First-principles data

According to PET-OMat-S (machine-learned potential), SnOS [P2₁3, #198] (uniaxial strain ∥ [110]: +3%) has an atomic volume of 16.4 Å³ per atom.

At the PET-OMat-S+D3(BJ) (machine-learned potential) level, ordered AlSe₀.₂₅S₀.₇₅ [P3m1, #156] shows an atomic volume of 22.2 Å³ per atom.